DFT results

* reduced-density amorphous InGaZnO4 (ρ = 5.24 g cm⁻³), O atom (neighbours Ga at 1.83 Å (which has 4 O), Ga at 1.89 Å (4 O), Zn at 1.94 Å (4 O)), pristine structure from quench run 4, 1 eV line broadening, absolute energy scale set by the measured peak of ZnO: LAK with a full core hole on r2SCAN geometries (remark: such values missed their lab check; a learned potential made the glass) O K-edge onset energy (σ = 0.25 Mb) 532.67 eV, O K-edge XAS centroid (528–548 eV) 538.69 eV, O K-edge XAS peak position (only peak) 536.2 eV